Computed values

Within r2SCAN+U, AgNiCl2F3 (space group C2/c) is found to have an electron density of states mass of 4.8 m_e, an effective density of conduction states at 300 K of 2.6e+20 per cm³, a distance to the next conduction band of its spin of 0.00 eV, a hole mass of 2.2 m_e, a hole density of states mass of 2.8 m_e and an effective density of valence states at 300 K of 1.2e+20 per cm³.
Within r2SCAN+U, BaZnTiF7 (space group P21/c) is found to have an electron density of states mass of 17 m_e, an effective density of conduction states at 300 K of 1.8e+21 per cm³, a distance to the next conduction band of its spin of 0.00 eV, a distance to the conduction bottom of the other spin of 0.65 eV, a hole density of states mass of 21 m_e and an effective density of valence states at 300 K of 2.4e+21 per cm³.